Simulation summary

We ran AM05 on AgSn2 (space group I4/mmm) and found that its mean density of states in a window of roughly ±0.2 eV centred on E_F is 0.389 states/eV per atom.